Simulation summary

## PdScP (F-43m, no. 216)
HSE06 hybrid DFT results
calculated smallest valence-to-conduction band separation at the same k-point: 1.46 eV

## Al₂ScYO₆ (C2/c, no. 15)
GGA-PBE results
calculated band-gap energy: 4.60 eV

## KCsO₂ (P-62m, no. 189)
r2SCAN meta-GGA results
E_form: -1.13 eV per atom

## ReTlOCl₅ (Cc, no. 9), transition: Néel
r²SCAN+rVV10 fit to orders results
θCW (fit to energies of magnetic configurations): -33 K

## Zn6Sb5 (R-3c)
r²SCAN+rVV10 results
E_form: -0.02 eV per atom

## Zn₂TlNaS₄ (R-3m, no. 166)
r2SCAN meta-GGA results
E_form: -0.80 eV per atom

## TcCoSr₂O₆ (C2/m, no. 12)
r²SCAN+U results
net magnetic moment μ: 0.00 Bohr magnetons per atom

## BaMn2H6 (P6/mmm)
r2SCAN meta-GGA results
net magnetic moment μ: 0.00 Bohr magnetons per atom

## Zr₃RbI₄Br₂ (P-1, no. 2)
r²SCAN+D3 results
volume per atom: 33.3 Å³ per atom

## TlNi3O6 (C2/m)
r²SCAN+U results
remark: the magnetic order is undecided
max. atomic moment: 1.01 μ_B
μ0M: 0.30 T
min(E_non-FM) − EFM: 0.0 meV per magnetic atom

## CdSr₃O₄ (R-3m, no. 166)
r²SCAN+rVV10 results
mass density: 5.78 g/cm^3
energy relative to the most stable decomposition products: 16 meV atom⁻¹
cohesive energy of the solid: 4.92 eV per atom

## scheelite-type ReNaO₄
r²SCAN+rVV10 results
G: 19 GPa
Young's modulus E: 50 GPa